Calculated properties

ordered WSe₀.₅Te₁.₅ (C2/m)
functional: rev-vdW-DF2
mean interlayer distance: 6.967 angstrom

ZrSnSe₄ (P2/m)
functional: PBE+D3(BJ)
mean interlayer distance: 5.968 angstrom

TiSnSe₄ (C2/m)
functional: PBE+D3(BJ)
mean interlayer distance: 5.789 angstrom

PbSnS₂ (P2₁/m)
functional: rev-vdW-DF2
mean interlayer distance: 5.844 angstrom

Hf₃SnSe₂S₆ (C2/m)
functional: r²SCAN+D3(BJ)
mean interlayer distance: 6.021 angstrom

NbWS2Se2 (Cm)
functional: PBE+D3(BJ)
mean interlayer distance: 6.023 angstrom

Sn₂PtS₂Se₄ (Cm)
functional: PBE+D3(BJ)
mean interlayer distance: 5.646 angstrom

SnPt₃S₂Se₆ (P2/m)
functional: PBE+D3(BJ)
mean interlayer distance: 5.165 angstrom

SnSiS2Se2 (Pm)
functional: PBE+D3(BJ)
mean interlayer distance: 5.908 angstrom

ordered Bi₂S₀.₅Se₂.₅ (C2/m)
functional: PBE+D3(BJ)
mean interlayer distance: 9.431 angstrom

ordered SiAs₀.₅P₀.₅ (Cm)
functional: PBE+D3(BJ)
mean interlayer distance: 6.600 angstrom

In3GaTeSe3 (Cm)
functional: PBE+D3(BJ)
mean interlayer distance: 8.300 angstrom